First-principles data

| Compound | Space group | Theory | Result |
|---|---|---|---|
| P2TeSeS | C2/m | rev-vdW-DF2 | crystallographic density D_x 4.275 g/cm3; average nearest-neighbor distance 2.322 angstrom; lattice constant a 19.94 angstrom; unit-cell parameter b 3.705 angstrom; unit-cell parameter c 6.487 angstrom; lattice parameter β (conventional cell) 103.0 deg |
| Co3IrN | Pm-3m | PET-OMat-S (machine-learned potential) | VRH shear modulus G 96.59 GPa; E_VRH 250.9 GPa; c11 347.5 GPa; c12 138.2 GPa; c44 91.56 GPa; isotropic Poisson ratio (VRH) 0.299 |